Calculated properties

* Nb2C (P-3m1), at a pressure of 12 GPa: DFT-PBEsol basal-plane ρλ 15.47 10⁻¹⁶ Ω m², out-of-plane (c-axis) ρλ product 15.73 10⁻¹⁶ Ω m²
* 1T-LiTiS2: WC electronic DOS in a window of about ±0.2 eV centered on the Fermi energy 0.494 states/eV per atom, mean Fermi velocity ⟨v_F⟩ 3.848 10⁵ m/s
* BaAlSi (P-6m2): DFT (r2SCAN) electrical resistivity at 300 K 76.3 μΩ cm
* Ir2RhAg (P3m1): DFT-PBEsol calculated density 17.04 g/cm3, mean distance to the closest neighbouring atom 2.676 angstrom, cell parameter a 2.720 angstrom, cell length c 9.049 angstrom, mean Ir-site bond distance (CN = 12) 2.717 angstrom